DFT results

crystal, space group, system, method, remark, isotropic ⁵⁵Mn hyperfine coupling a [MHz], axial ⁵⁵Mn hyperfine coupling b (A∥ = a + 2b) [MHz]
4H-silicon carbide, "P63mc, #186", "Mn replacing Si, 4H polytype, charge 0, spin 3/2, on the hexagonal site of Si, about C3v symmetry, nucleus: Mn with 4 C at 1.96 to 2.00 Å, part of the defect and with the most spin", DD-PBE0 on HSE06 geometries, "transition-metal guests' couplings missed their lab check; may be spin-contaminated; the orbital term is left out, and may be large", -69.0, 31.0
diamond cubic Si, Fd-3m, "interstitial Mn, charge +1, spin 2, about C3v symmetry, nucleus: Mn with 10 Si at 2.40 to 2.78 Å, part of the defect and with the most spin", r2SCAN on HSE06 geometries, "transition-metal guests' couplings missed their lab check; the orbital term is left out, and may be large", -60.2, -13.0
baddeleyite-type hafnium oxide, -, "Mn replacing Hf, charge +2, spin 5/2, about C1 symmetry, nucleus: Mn with 6 O at 1.83 to 2.05 Å, part of the defect and with the most spin", HSE06, "transition-metal guests' couplings missed their lab check; the orbital term is left out, and may be large", -80.0, 4.06
beta-silicon nitride, -, "Mn replacing Si, charge -1, spin 2, about Cs symmetry, nucleus: Mn with 4 N at 1.85 to 1.93 Å, part of the defect and with the most spin", r2SCAN on HSE06 geometries, "transition-metal guests' couplings missed their lab check; the orbital term is left out, and may be large", -80.0, -28.8
IGZO, "P2/m, #10", "Mn replacing Ga, Ga and Zn ordered in rows, charge +2, spin 1, about Cs symmetry, nucleus: Mn with 5 O at 1.67 to 2.09 Å, part of the defect and with the most spin", PBEsol on HSE06 geometries, "transition-metal guests' couplings missed their lab check; the orbital term is left out, and may be large", -103, 49.4